Computed values

## hexagonal YGaO3 (P6_3cm, no. 185)
HSE06 hybrid DFT results
least vertical distance from the electrons' band to the next, near its edge, in HSE06, up to 5 eV: 1.00 eV

## Mg2Ni3Si (R-3m, no. 166)
r2SCAN meta-GGA results
volume: 12.9 Å³ per atom

## UZrC2 (R-3m, no. 166), Si_i center
r2SCAN meta-GGA results
remark: with one C atom pushed out of its site
binding energy of one added Si atom: -3.71 eV
volume that one added Si atom takes up: 20.2 Å³

## Bi2WO6(110) slab (Pca2_1, no. 29)
DD-RSH-CAM, as a correction to r²SCAN+rVV10 results
ionisation energy by DD-RSH-CAM: 7.27 eV
electron affinity by DD-RSH-CAM: 3.50 eV